Relaxed structures from a DFT study of interstitial C at the 90° Shockley partial in C (Fd-3m)

They can include metastable forms and reference structures, such as a clean host or a free molecule. Learned potentials proposed many of the starting structures, and made any amorphous part.

The defect in the dipole's cell (C577, charge +2), relaxed in r2SCAN:
577
Lattice="12.3639 -12.4029 0.0097 13.8274 12.4029 -0.0127 0 0 10.0687" pbc="T T T"
C 12.922 -10.569 0.018
C 14.335 -10.036 0.018
C 9.91 -8.522 0.007
C 14.276 -8.492 0.011
C 11.362 -7.992 0.009
C 15.699 -7.961 0.006
C 6.919 -6.461 0.005
C 11.338 -6.44 0.007
C 15.686 -6.435 0.003
C 12.797 -5.925 0.007
C 12.815 -4.38 0.007
C 14.282 -3.874 0.005
C 5.401 -3.848 0.002
C 9.895 -3.842 0.005
C 22.837 -2.427 0.021
C 9.957 -2.288 0.008
C 14.347 -2.332 0.006
C 2.361 -1.814 0.018
C 11.475 -1.789 0.008
C 15.817 -1.835 0.005
C 15.971 -0.292 0.022
C 24.094 -0.29 0.02
C 2.196 -0.247 0.036
C 11.626 -0.244 0.019
C 17.512 0.195 0.043
C 22.65 0.191 0.04
C 0.708 0.265 0.023
C 4.98 0.318 0.047
C 13.111 0.261 0.011
C 17.686 1.742 0.033
C 13.251 1.806 0.009
C 4.832 1.893 0.006
C 8.996 1.93 0.016
C 19.255 2.241 0.007
C 14.74 2.315 0.01
C 10.429 2.377 0.005
C 19.264 3.821 0.006
C 10.486 3.902 0
C 14.815 3.86 0.006
C 11.933 4.395 0.001
C 16.3 4.365 0.007
C 20.755 4.354 -0.002
C 11.957 5.925 0
C 16.318 5.922 0.003
C 9.081 6.432 -0.006
C 13.402 6.44 0
C 17.788 6.443 0.001
C 9.082 7.939 -0.008
C 13.386 7.981 0
C 17.768 8.01 -0.002
C 10.508 8.457 0.006
C 14.823 8.505 0
C 14.759 10.052 0.002
C 11.863 10.541 0.004
C 8.774 0.448 0.173
C 7.272 0.459 0.842
C 20.534 0.177 1.047
C 6.945 1.945 1.137
C 17.841 -6.437 1.247
C 7.662 -3.814 1.232
C 20.722 -2.44 1.233
C 7.673 -2.232 1.203
C 9.262 -1.74 1.25
C 20.152 1.729 1.211
C 21.607 2.304 1.249
C 8.325 2.476 1.245
C 5.481 4.46 1.226
C 10.755 -10.582 1.273
C 12.178 -10.048 1.274
C 12.108 -8.502 1.27
C 16.424 -8.468 1.259
C 9.165 -8.003 1.266
C 13.543 -7.981 1.269
C 9.138 -6.439 1.263
C 13.522 -6.442 1.266
C 19.285 -5.953 1.251
C 6.18 -5.939 1.266
C 10.606 -5.919 1.267
C 14.965 -5.93 1.263
C 19.291 -4.451 1.253
C 10.618 -4.363 1.266
C 14.982 -4.401 1.263
C 6.17 -4.347 1.257
C 20.723 -3.957 1.256
C 12.101 -3.859 1.268
C 16.427 -3.912 1.258
C 16.472 -2.392 1.257
C 3.131 -2.32 1.276
C 12.167 -2.314 1.27
C 17.899 -1.953 1.26
C 22.103 -1.89 1.275
C 4.59 -1.76 1.283
C 13.656 -1.809 1.268
C 18.082 -0.459 1.342
C 13.784 -0.264 1.269
C 21.982 -0.316 1.294
C 4.436 -0.198 1.345
C 9.514 -0.19 1.312
C 15.271 0.24 1.267
C 2.892 0.294 1.307
C 10.97 0.282 1.285
C 24.763 0.251 1.272
C 11.099 1.832 1.269
C 15.438 1.784 1.268
C 2.712 1.856 1.27
C 12.563 2.329 1.267
C 16.97 2.278 1.272
C 4.1 2.405 1.259
C 17.031 3.836 1.267
C 12.636 3.871 1.262
C 21.532 3.857 1.253
C 8.345 3.961 1.252
C 18.532 4.333 1.264
C 9.784 4.426 1.256
C 14.102 4.38 1.262
C 9.8 5.937 1.255
C 14.126 5.925 1.259
C 18.535 5.923 1.26
C 11.239 6.438 1.259
C 15.586 6.441 1.259
C 11.229 7.962 1.259
C 15.568 7.995 1.259
C 12.653 8.492 1.259
C 17.022 8.528 1.258
C 12.598 10.034 1.259
C 14.008 10.568 1.261
C 13.865 12.14 1.266
C 19.512 -0.399 1.888
C 7.369 -0.158 2.316
C 6.204 2.471 2.433
C 12.928 -10.566 2.537
C 14.337 -10.033 2.537
C 9.92 -8.512 2.529
C 14.276 -8.493 2.529
C 11.367 -7.987 2.53
C 15.699 -7.968 2.523
C 6.922 -6.461 2.523
C 11.341 -6.437 2.527
C 15.683 -6.444 2.521
C 8.395 -5.92 2.519
C 12.798 -5.925 2.526
C 17.12 -5.942 2.513
C 12.816 -4.381 2.526
C 17.128 -4.435 2.517
C 8.396 -4.338 2.511
C 18.568 -3.976 2.517
C 14.279 -3.877 2.524
C 5.433 -3.818 2.522
C 9.891 -3.835 2.526
C 18.566 -2.495 2.511
C 22.826 -2.394 2.521
C 9.941 -2.277 2.531
C 14.344 -2.337 2.526
C 5.391 -2.219 2.515
C 19.943 -1.986 2.466
C 2.355 -1.816 2.531
C 11.468 -1.786 2.534
C 15.803 -1.846 2.522
C 7.019 -1.698 2.451
C 15.919 -0.297 2.525
C 24.089 -0.278 2.527
C 2.193 -0.244 2.544
C 17.367 0.157 2.522
C 22.608 0.235 2.524
C 0.72 0.267 2.533
C 13.11 0.261 2.539
C 17.668 1.706 2.519
C 13.251 1.806 2.527
C 22.386 1.797 2.52
C 4.807 1.943 2.525
C 8.964 1.879 2.514
C 19.326 2.161 2.515
C 14.742 2.313 2.523
C 23.823 2.342 2.521
C 10.414 2.354 2.522
C 19.287 3.791 2.517
C 10.477 3.891 2.516
C 14.817 3.859 2.52
C 6.201 3.968 2.468
C 11.929 4.388 2.518
C 16.305 4.365 2.518
C 20.771 4.353 2.514
C 7.631 4.457 2.501
C 11.954 5.921 2.515
C 16.322 5.925 2.516
C 7.638 5.958 2.507
C 9.079 6.445 2.51
C 13.4 6.438 2.516
C 17.798 6.448 2.514
C 9.076 7.959 2.508
C 13.385 7.98 2.515
C 17.78 8.026 2.513
C 10.501 8.475 2.512
C 14.822 8.504 2.516
C 14.757 10.051 2.517
C 11.859 10.552 2.514
C 11.617 -0.243 2.55
C 8.82 0.318 2.553
C 5.028 0.447 2.699
C 19.457 -0.229 3.257
C 6.519 0.454 3.376
C 18.066 -0.417 3.734
C 6.848 1.934 3.668
C 5.483 4.456 3.748
C 10.756 -10.582 3.797
C 12.179 -10.048 3.797
C 12.109 -8.502 3.791
C 16.422 -8.463 3.787
C 9.165 -8.003 3.788
C 13.544 -7.981 3.789
C 9.138 -6.439 3.782
C 13.523 -6.441 3.786
C 17.842 -6.438 3.768
C 6.179 -5.94 3.78
C 10.607 -5.92 3.785
C 14.967 -5.929 3.782
C 19.285 -5.948 3.776
C 6.169 -4.35 3.777
C 10.619 -4.364 3.784
C 14.985 -4.398 3.783
C 19.289 -4.444 3.778
C 12.103 -3.86 3.785
C 16.432 -3.907 3.78
C 20.717 -3.939 3.769
C 7.657 -3.814 3.769
C 16.482 -2.381 3.783
C 20.709 -2.408 3.774
C 3.121 -2.329 3.782
C 12.171 -2.316 3.788
C 7.665 -2.229 3.752
C 17.921 -1.942 3.777
C 22.098 -1.883 3.76
C 4.558 -1.761 3.78
C 13.659 -1.809 3.786
C 9.223 -1.74 3.81
C 13.791 -0.264 3.793
C 21.981 -0.314 3.753
C 4.287 -0.191 3.844
C 15.272 0.241 3.786
C 2.841 0.288 3.812
C 10.921 0.289 3.82
C 24.767 0.251 3.783
C 11.09 1.832 3.787
C 15.438 1.785 3.779
C 20.144 1.75 3.84
C 2.707 1.86 3.79
C 12.561 2.328 3.782
C 16.969 2.279 3.771
C 21.611 2.305 3.79
C 4.099 2.42 3.787
C 8.29 2.396 3.755
C 17.031 3.836 3.771
C 8.328 3.925 3.76
C 12.634 3.87 3.777
C 21.531 3.858 3.779
C 18.531 4.333 3.77
C 9.774 4.409 3.768
C 14.101 4.379 3.776
C 9.793 5.93 3.766
C 14.126 5.924 3.774
C 18.535 5.922 3.768
C 11.236 6.434 3.768
C 15.585 6.44 3.773
C 11.226 7.96 3.766
C 15.566 7.992 3.772
C 12.652 8.491 3.77
C 17.017 8.524 3.771
C 12.598 10.034 3.771
C 14.011 10.568 3.775
C 13.874 12.14 3.779
C 9.367 -0.194 3.858
C 20.543 0.186 4.045
C 6.427 -0.177 4.83
C 14.276 -8.492 5.049
C 15.7 -7.96 5.043
C 6.918 -6.46 5.042
C 11.338 -6.44 5.046
C 15.687 -6.434 5.041
C 8.393 -5.926 5.037
C 12.797 -5.925 5.045
C 17.129 -5.928 5.032
C 12.816 -4.38 5.045
C 17.146 -4.409 5.037
C 8.399 -4.348 5.028
C 14.283 -3.873 5.043
C 18.594 -3.926 5.042
C 5.401 -3.848 5.035
C 9.895 -3.842 5.041
C 18.634 -2.398 5.05
C 22.834 -2.425 5.02
C 5.342 -2.291 5.028
C 9.957 -2.288 5.044
C 14.349 -2.331 5.045
C 11.475 -1.789 5.045
C 15.82 -1.832 5.042
C 6.796 -1.724 4.962
C 15.964 -0.288 5.035
C 24.094 -0.289 5.032
C 17.491 0.203 5.023
C 22.652 0.192 5.01
C 13.111 0.261 5.046
C 17.677 1.747 5.017
C 13.251 1.806 5.041
C 4.832 1.893 5.041
C 8.996 1.93 5.049
C 19.249 2.246 5.041
C 14.74 2.315 5.037
C 23.811 2.331 5.049
C 10.429 2.377 5.038
C 6.206 2.451 4.966
C 19.262 3.824 5.031
C 10.485 3.902 5.032
C 14.815 3.86 5.034
C 6.197 3.957 4.997
C 7.63 4.446 5.016
C 11.933 4.395 5.033
C 16.3 4.365 5.031
C 20.755 4.354 5.034
C 7.638 5.949 5.02
C 11.956 5.926 5.03
C 16.318 5.922 5.03
C 9.079 6.437 5.02
C 13.401 6.44 5.032
C 17.788 6.443 5.028
C 9.078 7.948 5.02
C 13.385 7.981 5.031
C 17.768 8.01 5.027
C 10.505 8.46 5.015
C 14.823 8.505 5.033
C 14.759 10.052 5.036
C 11.861 10.541 5.023
C 12.923 -10.568 5.06
C 14.335 -10.036 5.057
C 9.911 -8.522 5.051
C 11.362 -7.992 5.05
C 20.08 -1.935 5.088
C 2.361 -1.814 5.054
C 2.196 -0.247 5.077
C 11.625 -0.244 5.056
C 0.708 0.265 5.066
C 4.98 0.318 5.082
C 22.374 1.765 5.051
C 8.774 0.447 5.207
C 20.442 -0.458 5.385
C 7.273 0.458 5.876
C 21.896 -0.469 6.133
C 7.672 -2.232 6.238
C 6.945 1.945 6.171
C 10.736 -10.594 6.319
C 12.169 -10.055 6.317
C 12.102 -8.508 6.309
C 16.424 -8.468 6.295
C 9.142 -8.03 6.306
C 13.542 -7.982 6.306
C 9.125 -6.451 6.3
C 13.522 -6.44 6.303
C 17.842 -6.437 6.283
C 19.283 -5.955 6.29
C 6.176 -5.937 6.299
C 10.6 -5.928 6.304
C 14.97 -5.923 6.3
C 19.294 -4.452 6.294
C 10.615 -4.366 6.303
C 14.99 -4.389 6.3
C 6.168 -4.346 6.292
C 20.732 -3.989 6.302
C 12.101 -3.86 6.304
C 16.445 -3.889 6.297
C 7.661 -3.813 6.268
C 20.746 -2.511 6.304
C 16.501 -2.354 6.299
C 3.13 -2.321 6.31
C 12.168 -2.314 6.306
C 22.133 -1.962 6.278
C 17.957 -1.868 6.301
C 4.589 -1.761 6.318
C 13.66 -1.806 6.304
C 9.262 -1.74 6.285
C 13.791 -0.262 6.304
C 18.081 -0.328 6.307
C 9.514 -0.189 6.347
C 15.286 0.248 6.297
C 24.714 0.24 6.311
C 2.891 0.293 6.344
C 10.972 0.283 6.32
C 19.894 1.726 6.326
C 11.101 1.832 6.303
C 15.437 1.791 6.293
C 2.712 1.856 6.307
C 21.521 2.218 6.301
C 12.565 2.33 6.301
C 16.954 2.294 6.288
C 4.1 2.404 6.294
C 8.326 2.475 6.279
C 17.02 3.847 6.289
C 21.486 3.819 6.294
C 12.636 3.872 6.295
C 8.346 3.96 6.285
C 9.785 4.424 6.286
C 14.102 4.38 6.294
C 18.516 4.358 6.289
C 5.481 4.46 6.262
C 9.802 5.933 6.284
C 14.126 5.924 6.292
C 18.528 5.932 6.287
C 11.239 6.437 6.286
C 15.586 6.441 6.291
C 11.229 7.96 6.284
C 15.567 7.994 6.291
C 12.651 8.489 6.288
C 17.021 8.527 6.291
C 12.593 10.03 6.288
C 14.003 10.565 6.294
C 13.846 12.133 6.308
C 4.436 -0.199 6.38
C 19.597 0.18 6.364
C 7.369 -0.158 7.351
C 17.128 -5.931 7.547
C 8.393 -4.34 7.545
C 5.39 -2.219 7.549
C 7.019 -1.698 7.485
C 8.965 1.879 7.548
C 6.205 2.47 7.467
C 10.478 3.891 7.549
C 6.201 3.966 7.502
C 7.631 4.452 7.535
C 7.639 5.95 7.541
C 11.954 5.922 7.549
C 9.086 6.424 7.543
C 17.793 6.453 7.549
C 9.088 7.92 7.543
C 13.383 7.978 7.549
C 17.777 8.027 7.547
C 10.508 8.453 7.546
C 14.82 8.502 7.55
C 11.855 10.535 7.549
C 12.923 -10.569 7.571
C 14.336 -10.035 7.571
C 9.89 -8.542 7.564
C 14.276 -8.493 7.563
C 11.353 -8.003 7.564
C 15.701 -7.966 7.558
C 6.914 -6.464 7.558
C 11.332 -6.446 7.561
C 15.688 -6.437 7.555
C 8.387 -5.927 7.553
C 12.796 -5.927 7.56
C 12.816 -4.381 7.56
C 17.142 -4.412 7.551
C 14.285 -3.87 7.558
C 18.59 -3.936 7.552
C 5.432 -3.818 7.556
C 9.889 -3.837 7.56
C 18.607 -2.423 7.554
C 22.842 -2.426 7.557
C 9.94 -2.278 7.566
C 14.352 -2.328 7.56
C 20.069 -1.95 7.554
C 2.352 -1.817 7.565
C 11.469 -1.786 7.569
C 15.825 -1.822 7.557
C 19.937 -0.485 7.564
C 15.95 -0.275 7.561
C 24.011 -0.318 7.561
C 2.188 -0.247 7.578
C 11.619 -0.243 7.585
C 17.428 0.226 7.561
C 22.37 0.165 7.56
C 0.705 0.263 7.567
C 8.821 0.318 7.587
C 13.117 0.263 7.574
C 22.284 1.725 7.556
C 13.255 1.807 7.562
C 17.636 1.773 7.558
C 4.808 1.942 7.56
C 14.745 2.315 7.559
C 19.184 2.286 7.558
C 23.777 2.3 7.555
C 10.415 2.354 7.556
C 19.239 3.84 7.553
C 14.816 3.861 7.555
C 20.74 4.345 7.55
C 11.93 4.389 7.552
C 16.3 4.368 7.554
C 16.32 5.927 7.551
C 13.4 6.437 7.55
C 14.753 10.048 7.551
C 5.029 0.445 7.733
C 6.519 0.454 8.41
C 6.848 1.933 8.703
C 10.736 -10.594 8.82
C 12.169 -10.056 8.823
C 12.103 -8.508 8.821
C 16.422 -8.464 8.82
C 9.142 -8.03 8.818
C 13.542 -7.983 8.82
C 9.125 -6.452 8.813
C 13.522 -6.44 8.818
C 17.843 -6.44 8.8
C 19.283 -5.954 8.806
C 6.176 -5.938 8.816
C 10.6 -5.928 8.817
C 14.97 -5.925 8.814
C 19.294 -4.453 8.807
C 10.616 -4.368 8.816
C 14.99 -4.39 8.815
C 6.168 -4.349 8.811
C 20.732 -3.991 8.801
C 12.102 -3.862 8.817
C 16.444 -3.89 8.81
C 7.656 -3.814 8.802
C 20.745 -2.513 8.799
C 16.499 -2.355 8.813
C 3.12 -2.33 8.817
C 12.171 -2.316 8.82
C 7.665 -2.229 8.785
C 22.131 -1.961 8.835
C 17.956 -1.871 8.81
C 4.558 -1.762 8.814
C 13.662 -1.807 8.819
C 9.223 -1.74 8.844
C 13.8 -0.262 8.828
C 18.082 -0.331 8.816
C 15.293 0.247 8.829
C 19.601 0.177 8.765
C 24.717 0.24 8.812
C 2.841 0.287 8.844
C 19.897 1.724 8.791
C 11.091 1.832 8.822
C 15.44 1.79 8.826
C 2.707 1.859 8.822
C 21.521 2.217 8.809
C 12.562 2.328 8.818
C 16.957 2.29 8.829
C 4.099 2.419 8.82
C 8.29 2.394 8.79
C 17.022 3.846 8.821
C 21.487 3.818 8.808
C 8.329 3.923 8.795
C 12.635 3.871 8.813
C 9.776 4.405 8.806
C 14.102 4.379 8.813
C 18.517 4.357 8.816
C 5.483 4.454 8.78
C 9.797 5.922 8.805
C 14.125 5.924 8.81
C 18.528 5.931 8.811
C 11.237 6.431 8.808
C 15.585 6.44 8.81
C 11.229 7.957 8.809
C 15.565 7.991 8.808
C 12.652 8.488 8.809
C 17.016 8.523 8.807
C 12.596 10.03 8.811
C 14.007 10.565 8.81
C 13.855 12.133 8.806
C 4.287 -0.192 8.876
C 9.368 -0.194 8.892
C 10.921 0.289 8.854
C 21.893 -0.469 8.99
C 20.432 -0.464 9.758
C 6.427 -0.177 9.864
C 20.079 -1.946 10.014
C 6.796 -1.724 9.996
C 6.206 2.451 9.999
C 6.197 3.957 10.03
C 7.63 4.444 10.05
C 8.393 -5.926 10.069
C 17.128 -5.93 10.061
C 17.144 -4.412 10.065
C 8.399 -4.348 10.06
C 18.592 -3.93 10.061
C 18.629 -2.406 10.058
C 5.342 -2.291 10.062
C 22.373 1.764 10.061
C 23.81 2.331 10.061
C 7.638 5.947 10.053
